Calculated properties

Bi3SbTe6 (No. 166) | r2SCAN+rVV10 | density 7.30 g/cm3 | E_hull (compound itself excluded from the hull) -1 meV atom⁻¹ | cohesive energy 2.78 eV atom⁻¹